DFT results

compound	space group	theory	result
chalcopyrite-type LiN2P	-	r2SCAN	ordinary index of refraction no (E ⊥ c) 1.986; refractive index for light polarized along the c axis 2.032
ordered Ge0.25Si0.75	P-4m2	r2SCAN	ordinary index of refraction no (E ⊥ c) 3.516; refractive index for light polarized along the c axis 3.516
Ca2N8Si5	Cc	r2SCAN	refractive index for light polarized at θ = 14° from z and φ = 0° from x 2.021; refractive index for light polarized at θ = 76° from z and φ = 180° from x 2.028